Calculated properties

AlAs₅Ga₅Sb [Pm], neutral Ga vacancy (site 4 of 5), periodic cell with 24 atoms by HLE16 -> calculated E_LUMO − E_HOMO 0.000 eV